According to LAK on r2SCAN geometries, an In atom (bonded to 6 O at 2.11 to 2.35 Å) (the lower in coupling of 2 such) in In2O3 in the amorphous state (no defects, quench #5) (remark: such values missed their lab check, which had only other elements; a learned potential made the glass) has a C_Q (e²qQ/h) of ¹¹⁵In of -125 MHz.

At the LAK ΔSCF on r2SCAN geometries level, an O atom (neighbours In at 2.02 Å (which has 4 O), In at 2.12 Å (5 O), In at 2.13 Å (6 O); 3.0 Å from the defect) at an O vacancy holding one H (charge +1; as H on metal; the missing O was bonded to 3 In and 1 Ga; nearest metals In at 2.0 Å, In at 2.4 Å, Ga at 2.5 Å, In at 2.6 Å and In at 2.8 Å) in amorphous indium gallium oxide with an atomic In:Ga ratio of 3:1 (remark: not checked against measurements; a learned potential made the glass; includes a lasting rearrangement of the glass; without the cell's charged background, about 0.2 eV higher per unit of positive charge) shows a ΔE_B(O 1s) with respect to the pristine-film O average of -0.39 eV.

At the DFT (r2SCAN) level, an O atom (bonded to 3 In and 1 Ga; 2.97 Å from the defect) at interstitial H (charge -1; as a hydroxyl; nearest metals Ga at 2.3 Å, Ga at 2.5 Å, Ga at 2.5 Å, Ga at 2.6 Å and In at 3.0 Å) in amorphous indium gallium oxide with an atomic In:Ga ratio of 1:2 (remark: such values missed their lab check; a learned potential made the glass; metals trap two of the electrons, and in HSE06 such forms are almost never as stable as charge +1; includes a lasting rearrangement of the glass) shows an electric quadrupole coupling constant C_Q of the O-17 nucleus of 2.59 MHz and a quadrupole asymmetry parameter η of 0.64.

According to r2SCAN ΔSCF on r2SCAN+rVV10 geometries, a surface Hf atom (bonded to 6 O, and to O of the adsorbate; 1.2 Å below the adsorbate-free surface's top heavy atom) beside reacted tBuOH (split into C4H9O (on Hf) and H (on O)) on bare (-111) surface of monoclinic HfO2 (coverage 0.76 × 10¹⁴ cm⁻²) (remark: its lab check passed, but had no case like this; other products may be lower; less sure for a transition metal in a compound) has an E_B(Hf 4f7/2) − E_B(substrate Hf 4f7/2) of -0.38 eV, a ΔBE_initial(Hf 4f7/2) vs. substrate peak of -0.48 eV and a final-state component of the Hf 4f7/2 CLS (referenced to the substrate line) of 0.10 eV.

According to ωB97X-D3(BJ), the transition state of the gas-phase protolysis WOFI3 + HI → WOI4 + HF (singlet path) has a length of the forming H–F bond of 1.42 angstrom and a Mayer bond order (MBO) of the H–F bond being formed of 0.18.

At the HSE06 on r2SCAN geometries level, crystalline GaAs (F-43m) containing 6.25 Hg_Ga impurities per hundred Ga sites (1.4×10²¹ cm⁻³) (periodic dopants in charge state q = 0, undoped lattice parameters from r2SCAN, w/o SOC) (remark: not checked against measurements) shows a ratio of doped to pristine band group velocity at the Fermi level, with supercell folding corrected for of 0.98, an unfolded spectral weight at the Fermi wave vector k_F of 71 %, a site-projected band weight on Hg (Fermi surface) of 7.4 % and a Fermi-surface band character from the original atom on the dopant site, before substitution of 1.8 %.

At the G0W0@ωB97X-D3(BJ)//ωB97X-D3(BJ) level, gaseous Fe(OAc)2 (name: bis(acetato)iron) (remark: not checked against measurements) shows a binding energy of occupied level 7, counted from the highest, with levels of like energy grouped of 11.8 eV, a binding energy of occupied level 8, counted from the highest, with levels of like energy grouped of 12.3 eV, a binding energy of occupied level 9, counted from the highest, with levels of like energy grouped of 12.5 eV, a binding energy of occupied level 10, counted from the highest, with levels of like energy grouped of 12.5 eV, a binding energy of occupied level 11, counted from the highest, with levels of like energy grouped of 13.2 eV and a binding energy of occupied level 12, counted from the highest, with levels of like energy grouped of 13.3 eV.

According to rev-vdW-DF2, adsorbed N2 on CoAl(110) (mixed Al/Co termination, Al(CH3) precoverage 5.5 nm⁻²) (simulation cell of 0.91 nm² in the surface plane) has a net QTAIM charge on the adsorbate of -0.38 e, a work-function difference between the surface with and without the adsorbate of 0.11 eV and a maximum harmonic vibrational wavenumber of the adsorbate of 2074 cm-1.